formula & space group & case & functional & remark & result \\
\hline
ordered Ge$_{0.5}$Si$_{0.5}$C & #187 & - & r2SCAN+rVV10 & - & atomic volume 15.0 Å³ per atom \\
CuSrBa & #107 & - & DFT-PBEsol & - & direction-averaged ρλ 17.19 10⁻¹⁶ Ω m²; in-plane ρ$_0$ × λ (⊥ c) 15.85 10⁻¹⁶ Ω m²; c-axis resistivity–mean free path product 20.68 10⁻¹⁶ Ω m²; Poisson's ratio (Voigt–Reuss–Hill average) 0.249; longitudinal wave velocity of the polycrystalline aggregate 2.750 km s⁻¹; polycrystalline shear wave velocity 1.589 km s⁻¹ \\
Na3WO3F3 & R3 & -1.2% uniaxial strain along [0001] & DFT-PBEsol & - & softest optical mode frequency at q = 0 (negative if unstable) 122.7 cm⁻¹; mean clamped-ion dielectric constant 2.498; n$_∞$ (orientational average) 1.581; double refraction (n$_e$ − n$_o$) -0.084 \\
Hg3Zn2Te5 & Imm2 & - & Stillinger-Weber (force field) & without LO-TO splitting & highest optical phonon frequency at Γ 259 cm⁻¹ \\